Q: What does DFT (r2SCAN) give for N5ScZr4 (I4/m)?
A: The average volume of scandium atoms by Bader partitioning is 8.8 Å³, the average volume of zirconium atoms by Bader partitioning is 11.4 Å³ and the average volume of nitrogen atoms by Bader partitioning is 12.9 Å³.